DFT results

Crystal; Symmetry; System; Method; Remark; Result
pyrite IrO2; -; (110) surface plane, 5.2 Å film; r2SCAN+D3(BJ)-ATM; doubtful: the cells may differ in a second way, such as a distortion that only some of them made, so their differences needn't come from the stated change; DOS within ~0.2 eV of E_F 0.311 states/eV per atom
rhombohedral Ge2SiN4; R3m; In dopant on a Si site (6-fold site), 1 in 4; DFT (PBEsol); -; substitution energy E_sub 5.41 eV
rocksalt TiN; Fm-3m; (110) surface plane, 7.5 Å film; PW91; -; DOS within ~0.2 eV of E_F 0.517 states/eV per atom
Al4PAs2Sb; -; thin film exposing the (11-20) face, about 8 Å thick (on the ordered crystal's own axes), with N for the outermost Sb; DFT (PBE); -; CBM depth below vacuum 3.94 eV
trigonal Hg2SeTe; P3m1; (11-20) surface plane, 6.7 Å film; PET-MAD-S 1.6 (machine-learned potential); -; surface energy σ 0.17 J/m²
M'-TaYO4; P2/c; N dopant on an O site (4-fold site), 12.5% N; DFT (PBE); -; "net spin magnetization integrated over the cell 1 μ_B; maximum atom-resolved spin moment 0.428 μ_B"
BiSbTe3; -; Sn dopant on a Sb site in a sheet, 1 in 4; DFT (PBEsol); doubtful: the moment doesn't fit the electron count, so bands are partly filled on this k-mesh; "computed widest DOS gap near the Fermi level E_F 0.472 eV; computed HOMO-LUMO gap 0.000 eV"
ZnCdTi3O8; R3m; -; DFT (PBEsol); -; formation energy from the elements -2.49 eV atom⁻¹
chalcopyrite GaCuS2; -; (110) surface plane, 5.6 Å film; r2SCAN meta-GGA; -; ionization potential 5.64 eV
trigonal RuRe; P3m1; Pt dopant on a Ru site (site 3 of 5), 20% Pt; rSCAN; -; DOS within ~0.4 eV of E_F 0.779 states/eV per atom
monoclinic SnMnO4; P2/m; neutral Mn vacancy, 24-atom cell; DFT (PBEsol); -; "net spin magnetization integrated over the cell 5 μ_B; maximum atom-resolved spin moment 2.078 μ_B"
orthorhombic ZnBa2Sb2; Ibam; -; DFT (PBE); -; formation energy from the elements -0.87 eV atom⁻¹
Bi2InSbS2Te4; -; Mg substituting for Bi (site 2 of 2) in a sheet, 1 in 4; r2SCAN+rVV10; -; maximum atom-resolved spin moment 0.095 μ_B
LiAuSn; P63/mmc; (10-10) surface, 16.4 Å film; DFT (PBE); -; surface energy σ 0.90 J/m²
Hg5SSe2Te2; R3m; -; Stillinger-Weber (force field); -; incompressibility 49 GPa
W2MoSi6; C2/m; (100) surface, 11.7 Å film; WC; doubtful: it includes the strain energy of another functional's geometry; surface energy σ 2.71 J/m²